DFT results

- corundum (alumina), vanadium-on-Al substitution, neutral charge state, spin magnetic moment 2 μ$_B$: HSE06 on-site IFC of V (softest axis) 24.5 eV/Å², on-site IFC of V (intermediate axis) 28.2 eV/Å², on-site force constant of V along the stiffest direction 28.2 eV/Å²